## ZrSeHI [R3m, No. 160], two-dimensional crystal, 1 monolayer
r2SCAN+D3(BJ) results
remark: doubtful
EA: 2.64 eV

## Sr2AuCu [P21/m, No. 11], Na replacing Sr (Na_Sr) (next to 3 Au and 4 Cu), site fraction 1/16
r2SCAN+SOC results
near-Fermi-level density of states (DOS, window half-width ≈ 0.4 eV): 0.498 states/eV per atom